Calculated properties

With r2SCAN, we obtain for the (112̄3) facet of Ga₂Al₄O₉ (#165) an E_surf of 1.9 J m-2.
With r2SCAN, we obtain for the (001) facet of MgPtO₃ (#12) (remark: may be polar) an E_surf of 1.7 J m-2.
With r2SCAN, we obtain for the (001) facet of Ba₄LuYGa₂O₁₀ (#2) an E_surf of 0.9 J m-2.
With r2SCAN, we obtain for the (320) surface of ZnBeS2 (Pna21) an E_surf of 0.6 J m-2.